Relaxed structures from a DFT study of interstitial B at the Lomer edge dislocation in C (Fd-3m)

They can include metastable forms and reference structures, such as a clean host or a free molecule. Learned potentials proposed many of the starting structures, and made any amorphous part.

The defect in the dipole's cell (BC560, charge -2, net moment 1 μB), relaxed in r2SCAN:
561
Lattice="12.608 -12.6352 -1.2587 12.6073 12.6352 1.2585 0 0 10.0687" pbc="T T T"
C 12.61 -11.274 -0.002
C 13.982 -10.379 -0.002
C 11.468 -10.34 -0.002
C 12.908 -7.666 -0.003
C 15.448 -7.683 -0.001
C 7.973 -7.575 -0.003
C 10.432 -7.639 -0.003
C 11.683 -6.762 -0.003
C 14.19 -6.767 -0.002
C 16.754 -6.774 -0.001
C 6.722 -6.739 -0.003
C 9.22 -6.747 -0.003
C 5.484 -4.232 -0.002
C 7.962 -4.234 -0.002
C 10.393 -4.134 -0.002
C 12.858 -4.067 -0.002
C 15.412 -4.018 -0.004
C 18.057 -3.951 -0.015
C 20.708 -4.02 0.018
C 6.723 -3.434 -0.002
C 4.315 -3.305 -0.002
C 9.13 -3.306 -0.002
C 11.548 -3.189 -0.002
C 14.047 -3.137 -0.003
C 19.474 -3.055 0.024
C 22.076 -3.109 0.005
C 16.637 -3.05 -0.011
C 5.922 -0.848 -0.002
C 7.519 -0.848 -0.002
C 0.992 -0.472 -0.001
C 3.5 -0.544 -0.002
C 9.937 -0.544 -0.002
C 12.437 -0.464 -0.002
C 14.942 -0.396 0.001
C 23.681 -0.429 -0.001
C 21.092 -0.335 0
C 17.408 -0.199 0.025
C 18.048 -4.885 1.249
C 19.441 -2.109 1.245
C 17.65 -1.119 1.239
C 12.469 -12.162 1.257
C 14.066 -9.483 1.257
C 11.559 -9.446 1.256
C 12.866 -8.563 1.256
C 15.413 -8.596 1.257
C 10.396 -8.509 1.256
C 6.723 -5.903 1.256
C 9.221 -5.898 1.256
C 11.684 -5.877 1.256
C 14.191 -5.857 1.255
C 16.76 -5.84 1.254
C 19.345 -5.846 1.257
C 5.471 -5.068 1.256
C 7.975 -5.07 1.256
C 10.432 -5.005 1.256
C 12.904 -4.965 1.256
C 15.446 -4.934 1.254
C 6.721 -2.626 1.256
C 4.38 -2.438 1.257
C 9.063 -2.439 1.256
C 11.455 -2.296 1.257
C 13.955 -2.243 1.256
C 16.547 -2.159 1.252
C 22.117 -2.195 1.26
C 5.637 -1.675 1.257
C 7.805 -1.676 1.256
C 3.32 -1.433 1.257
C 10.121 -1.433 1.256
C 12.585 -1.354 1.257
C 15.101 -1.291 1.255
C 23.54 -1.314 1.259
C 20.917 -1.212 1.258
C 5.169 1.192 1.257
C 8.271 1.191 1.257
C 2.536 1.313 1.257
C 10.899 1.314 1.257
C 13.423 1.375 1.258
C 22.74 1.428 1.256
C 15.873 1.474 1.267
C 18.221 1.687 1.259
C 20.405 1.657 1.253
C 6.721 2.078 1.257
C 3.977 2.189 1.257
C 9.464 2.185 1.257
C 12.062 2.259 1.258
C 14.558 2.321 1.264
C 21.668 2.425 1.255
C 16.963 2.454 1.262
C 19.322 2.618 1.255
C 5.431 4.911 1.257
C 8.023 4.904 1.258
C 10.611 4.941 1.259
C 13.141 4.973 1.258
C 15.613 5.008 1.257
C 18.075 5.065 1.256
C 9.317 5.841 1.26
C 6.731 5.851 1.256
C 11.869 5.863 1.258
C 14.367 5.88 1.257
C 16.829 5.895 1.256
C 15.661 8.503 1.257
C 10.677 8.589 1.263
C 13.204 8.563 1.258
C 14.507 9.445 1.257
C 12.017 9.482 1.259
C 12.608 -11.274 2.515
C 13.981 -10.379 2.515
C 11.468 -10.339 2.515
C 12.909 -7.666 2.515
C 15.448 -7.681 2.515
C 7.974 -7.574 2.515
C 10.433 -7.637 2.515
C 11.684 -6.761 2.515
C 14.19 -6.766 2.514
C 16.757 -6.77 2.514
C 6.722 -6.738 2.515
C 9.221 -6.746 2.515
C 5.483 -4.232 2.515
C 7.962 -4.234 2.515
C 10.395 -4.134 2.515
C 12.861 -4.068 2.515
C 15.411 -4.023 2.513
C 18.029 -3.953 2.508
C 20.67 -3.984 2.521
C 6.722 -3.434 2.515
C 4.313 -3.304 2.515
C 9.131 -3.306 2.515
C 11.551 -3.19 2.515
C 14.054 -3.141 2.514
C 16.643 -3.07 2.51
C 22.035 -3.096 2.519
C 19.359 -2.991 2.51
C 5.922 -0.847 2.515
C 7.519 -0.848 2.515
C 0.987 -0.472 2.516
C 3.499 -0.544 2.515
C 9.941 -0.544 2.515
C 12.447 -0.466 2.515
C 14.971 -0.408 2.516
C 23.67 -0.427 2.516
C 17.566 -0.293 2.509
C 21.06 -0.323 2.514
C 5.001 0.314 2.515
C 8.439 0.313 2.515
C 2.396 0.428 2.516
C 11.041 0.429 2.515
C 13.567 0.484 2.516
C 22.56 0.541 2.515
C 16.063 0.577 2.52
C 20.119 0.833 2.511
C 18.506 0.851 2.51
C 6.722 3.002 2.516
C 4.044 3.094 2.516
C 9.4 3.09 2.516
C 11.98 3.153 2.516
C 14.475 3.208 2.518
C 16.906 3.314 2.517
C 21.738 3.295 2.514
C 19.326 3.429 2.513
C 5.411 3.978 2.515
C 8.036 3.972 2.516
C 10.641 4.031 2.517
C 13.178 4.08 2.517
C 15.644 4.142 2.517
C 18.086 4.231 2.515
C 20.568 4.225 2.514
C 16.831 6.741 2.515
C 9.32 6.765 2.525
C 11.873 6.769 2.519
C 14.37 6.761 2.516
C 15.622 7.633 2.515
C 8.058 7.706 2.525
C 10.629 7.679 2.52
C 13.155 7.667 2.517
C 14.593 10.339 2.516
C 12.093 10.38 2.517
C 13.458 11.275 2.516
C 12.469 -12.162 3.774
C 14.066 -9.483 3.773
C 11.558 -9.447 3.774
C 12.866 -8.564 3.773
C 15.414 -8.596 3.773
C 10.396 -8.509 3.773
C 6.723 -5.903 3.773
C 9.221 -5.898 3.773
C 11.684 -5.878 3.773
C 14.19 -5.858 3.773
C 16.757 -5.841 3.774
C 19.338 -5.839 3.776
C 5.471 -5.068 3.773
C 7.975 -5.07 3.773
C 10.432 -5.006 3.773
C 12.904 -4.966 3.773
C 15.445 -4.936 3.773
C 18.042 -4.886 3.776
C 6.721 -2.625 3.773
C 4.379 -2.438 3.774
C 9.064 -2.439 3.773
C 11.46 -2.296 3.773
C 13.967 -2.246 3.773
C 16.572 -2.173 3.772
C 22.093 -2.19 3.776
C 19.354 -2.077 3.765
C 5.637 -1.675 3.774
C 7.806 -1.676 3.773
C 3.318 -1.432 3.774
C 10.123 -1.433 3.773
C 12.592 -1.355 3.773
C 15.121 -1.295 3.772
C 23.529 -1.312 3.775
C 17.745 -1.17 3.768
C 20.896 -1.194 3.774
C 5.169 1.192 3.774
C 8.271 1.19 3.774
C 2.536 1.313 3.774
C 10.901 1.313 3.773
C 13.429 1.372 3.773
C 22.739 1.429 3.773
C 15.893 1.455 3.772
C 18.231 1.676 3.772
C 20.406 1.662 3.772
C 6.72 2.078 3.774
C 3.977 2.189 3.774
C 9.464 2.185 3.774
C 12.064 2.258 3.773
C 14.564 2.315 3.773
C 16.97 2.447 3.772
C 21.67 2.428 3.773
C 19.323 2.619 3.772
C 5.43 4.913 3.774
C 8.021 4.905 3.776
C 10.61 4.942 3.777
C 13.14 4.974 3.774
C 15.612 5.01 3.773
C 18.076 5.066 3.773
C 9.313 5.845 3.778
C 6.728 5.854 3.775
C 11.868 5.863 3.775
C 14.366 5.881 3.774
C 16.829 5.895 3.773
C 15.658 8.503 3.774
C 10.657 8.596 3.777
C 13.196 8.565 3.775
C 14.501 9.445 3.774
C 12.002 9.485 3.776
C 12.609 -11.275 5.032
C 13.981 -10.379 5.032
C 11.468 -10.341 5.032
C 12.908 -7.667 5.032
C 15.448 -7.683 5.031
C 7.973 -7.576 5.032
C 10.432 -7.639 5.033
C 11.683 -6.762 5.032
C 14.189 -6.767 5.032
C 16.754 -6.773 5.033
C 9.22 -6.747 5.032
C 5.483 -4.232 5.032
C 7.962 -4.234 5.032
C 10.395 -4.134 5.032
C 12.861 -4.068 5.031
C 15.41 -4.023 5.033
C 18.025 -3.951 5.041
C 20.665 -3.977 5.035
C 6.722 -3.434 5.032
C 4.313 -3.304 5.032
C 9.131 -3.306 5.032
C 11.551 -3.19 5.032
C 14.054 -3.142 5.031
C 16.643 -3.072 5.035
C 22.029 -3.095 5.034
C 19.346 -2.972 5.033
C 5.922 -0.847 5.032
C 7.519 -0.848 5.032
C 0.987 -0.472 5.032
C 3.498 -0.544 5.032
C 9.941 -0.545 5.032
C 12.448 -0.467 5.031
C 14.974 -0.409 5.029
C 23.668 -0.427 5.033
C 17.568 -0.293 5.029
C 21.064 -0.316 5.034
C 5.001 0.314 5.032
C 8.439 0.312 5.032
C 2.395 0.428 5.032
C 11.042 0.428 5.031
C 13.569 0.484 5.03
C 22.559 0.542 5.031
C 16.067 0.574 5.022
C 20.12 0.836 5.033
C 18.508 0.852 5.032
C 6.722 3.002 5.032
C 4.043 3.094 5.032
C 9.4 3.089 5.032
C 11.98 3.153 5.031
C 14.475 3.208 5.028
C 16.906 3.314 5.028
C 21.738 3.295 5.033
C 19.326 3.428 5.032
C 5.411 3.978 5.033
C 8.035 3.972 5.033
C 10.643 4.03 5.032
C 13.179 4.079 5.03
C 15.644 4.142 5.029
C 18.086 4.231 5.03
C 20.568 4.225 5.031
C 16.831 6.742 5.032
C 9.312 6.775 5.034
C 11.869 6.771 5.033
C 14.369 6.762 5.032
C 15.62 7.633 5.032
C 8.035 7.728 5.037
C 10.62 7.685 5.034
C 13.151 7.668 5.033
C 14.59 10.339 5.032
C 12.083 10.381 5.033
C 13.454 11.276 5.033
C 12.47 -12.164 6.29
C 14.066 -9.484 6.291
C 11.557 -9.449 6.291
C 12.865 -8.564 6.291
C 15.414 -8.596 6.291
C 10.393 -8.512 6.292
C 6.722 -5.904 6.29
C 9.221 -5.899 6.29
C 11.683 -5.878 6.29
C 14.189 -5.858 6.291
C 16.757 -5.844 6.289
C 19.343 -5.842 6.294
C 5.471 -5.068 6.29
C 7.974 -5.07 6.29
C 10.431 -5.006 6.29
C 12.902 -4.966 6.29
C 15.443 -4.936 6.292
C 18.034 -4.888 6.303
C 6.721 -2.625 6.29
C 4.379 -2.438 6.29
C 9.063 -2.439 6.29
C 11.456 -2.296 6.29
C 13.958 -2.244 6.289
C 16.558 -2.164 6.293
C 22.102 -2.195 6.292
C 19.395 -2.046 6.284
C 5.637 -1.675 6.29
C 7.805 -1.676 6.29
C 3.319 -1.433 6.29
C 10.121 -1.433 6.29
C 12.587 -1.354 6.289
C 15.109 -1.293 6.289
C 23.533 -1.315 6.29
C 20.896 -1.2 6.286
C 17.693 -1.133 6.295
C 5.169 1.192 6.291
C 8.271 1.19 6.29
C 2.536 1.313 6.291
C 10.899 1.314 6.29
C 13.424 1.374 6.287
C 22.738 1.427 6.292
C 15.873 1.473 6.275
C 18.221 1.688 6.285
C 20.405 1.657 6.294
C 6.72 2.077 6.291
C 3.977 2.189 6.291
C 9.464 2.185 6.29
C 12.062 2.258 6.289
C 14.558 2.321 6.28
C 21.668 2.424 6.291
C 16.963 2.454 6.282
C 19.322 2.618 6.291
C 5.43 4.912 6.291
C 8.021 4.905 6.29
C 10.611 4.941 6.287
C 13.141 4.972 6.289
C 15.613 5.008 6.289
C 18.075 5.065 6.29
C 9.316 5.842 6.288
C 6.727 5.855 6.294
C 11.869 5.862 6.289
C 14.367 5.879 6.289
C 16.829 5.894 6.29
C 19.329 5.896 6.29
C 15.658 8.503 6.29
C 10.655 8.597 6.29
C 13.195 8.565 6.29
C 14.501 9.445 6.291
C 12 9.485 6.291
C 12.608 -11.276 7.549
C 13.981 -10.379 7.549
C 11.466 -10.343 7.549
C 12.908 -7.666 7.549
C 15.448 -7.682 7.55
C 7.973 -7.576 7.549
C 10.432 -7.639 7.549
C 11.683 -6.762 7.549
C 14.19 -6.767 7.55
C 9.22 -6.747 7.549
C 5.484 -4.233 7.549
C 7.961 -4.234 7.549
C 10.393 -4.134 7.549
C 12.855 -4.067 7.548
C 15.402 -4.017 7.549
C 20.727 -4.031 7.534
C 6.722 -3.435 7.549
C 4.315 -3.305 7.549
C 9.13 -3.306 7.549
C 11.546 -3.19 7.548
C 14.043 -3.14 7.549
C 22.074 -3.116 7.545
B 19.434 -3.041 7.544
C 5.922 -0.848 7.549
C 7.519 -0.848 7.549
C 0.991 -0.472 7.549
C 3.5 -0.544 7.549
C 9.938 -0.544 7.549
C 12.438 -0.464 7.547
C 14.945 -0.396 7.541
C 23.677 -0.43 7.549
C 17.417 -0.2 7.514
C 5.001 0.314 7.549
C 8.439 0.312 7.549
C 2.396 0.427 7.549
C 11.039 0.428 7.548
C 13.561 0.485 7.546
C 22.559 0.533 7.548
C 16.031 0.603 7.517
C 18.477 0.857 7.544
C 6.722 3.002 7.549
C 4.043 3.094 7.55
C 9.4 3.09 7.549
C 11.98 3.153 7.548
C 14.476 3.207 7.546
C 16.905 3.313 7.546
C 19.324 3.425 7.55
C 8.036 3.972 7.549
C 10.641 4.031 7.548
C 13.179 4.078 7.547
C 15.644 4.141 7.547
C 18.084 4.229 7.548
C 20.566 4.222 7.55
C 16.831 6.741 7.548
C 9.32 6.762 7.537
C 11.873 6.768 7.546
C 14.371 6.761 7.548
C 15.622 7.632 7.549
C 8.064 7.706 7.547
C 10.629 7.679 7.546
C 13.155 7.667 7.548
C 14.592 10.339 7.549
C 12.089 10.38 7.549
C 13.456 11.275 7.549
C 16.756 -6.772 7.551
C 18.015 -3.963 7.567
C 16.626 -3.065 7.556
C 21.072 -0.343 7.556
C 20.098 0.808 7.552
C 21.734 3.29 7.551
C 5.411 3.978 7.55
C 12.471 -12.164 8.809
C 14.066 -9.484 8.808
C 11.557 -9.448 8.807
C 12.865 -8.564 8.808
C 15.414 -8.596 8.808
C 10.394 -8.512 8.807
C 6.723 -5.904 8.807
C 9.221 -5.899 8.807
C 11.683 -5.877 8.807
C 14.19 -5.856 8.808
C 16.758 -5.845 8.814
C 19.346 -5.845 8.807
C 5.471 -5.068 8.808
C 7.974 -5.07 8.807
C 10.431 -5.005 8.807
C 12.903 -4.965 8.807
C 15.444 -4.934 8.808
C 18.039 -4.894 8.806
C 6.721 -2.626 8.808
C 4.381 -2.438 8.808
C 9.061 -2.439 8.808
C 11.449 -2.295 8.807
C 13.934 -2.238 8.807
C 22.207 -2.2 8.81
C 16.478 -2.137 8.805
C 5.638 -1.675 8.808
C 7.804 -1.676 8.808
C 3.322 -1.433 8.808
C 10.118 -1.433 8.807
C 12.577 -1.354 8.807
C 15.076 -1.292 8.806
C 21.042 -1.268 8.827
C 23.57 -1.326 8.809
C 18.87 -1.121 8.815
C 17.488 -1.014 8.804
C 5.169 1.192 8.808
C 8.27 1.191 8.808
C 2.536 1.312 8.808
C 10.898 1.314 8.807
C 13.422 1.374 8.807
C 22.735 1.422 8.808
C 15.872 1.473 8.804
C 20.39 1.643 8.808
C 18.219 1.68 8.807
C 6.721 2.077 8.808
C 3.977 2.189 8.808
C 9.464 2.185 8.808
C 12.061 2.259 8.807
C 14.559 2.319 8.806
C 16.962 2.45 8.807
C 21.66 2.415 8.808
C 19.318 2.614 8.808
C 5.431 4.912 8.809
C 8.022 4.904 8.808
C 10.611 4.942 8.807
C 13.141 4.972 8.807
C 15.613 5.008 8.807
C 18.075 5.065 8.807
C 9.315 5.843 8.806
C 6.73 5.852 8.809
C 11.869 5.862 8.807
C 14.367 5.879 8.807
C 16.829 5.894 8.807
C 19.329 5.896 8.807
C 15.661 8.502 8.807
C 10.68 8.592 8.803
C 13.205 8.563 8.806
C 14.507 9.444 8.807
C 12.018 9.481 8.806
C 19.722 -2.184 8.858
C 5.001 0.314 10.067
C 8.438 0.312 10.067
C 2.397 0.427 10.067
C 11.038 0.429 10.067
C 13.559 0.485 10.068
C 22.561 0.535 10.071
C 16.028 0.605 10.09
C 20.102 0.807 10.066
C 18.478 0.853 10.068
C 6.722 3.002 10.067
C 4.044 3.094 10.067
C 9.4 3.09 10.067
C 11.979 3.153 10.067
C 14.475 3.207 10.068
C 16.904 3.313 10.067
C 21.734 3.29 10.065
C 19.324 3.426 10.065
C 5.411 3.977 10.067
C 8.037 3.972 10.067
C 10.641 4.032 10.067
C 13.179 4.079 10.067
C 15.644 4.141 10.067
C 18.084 4.229 10.066
C 20.566 4.222 10.065
C 16.832 6.741 10.066
C 9.322 6.762 10.072
C 11.875 6.768 10.067
C 14.372 6.761 10.066
C 15.623 7.632 10.066
C 8.067 7.702 10.063
C 10.632 7.68 10.067
C 13.157 7.667 10.067
C 14.601 10.339 10.067
C 12.117 10.38 10.067
C 13.467 11.273 10.067
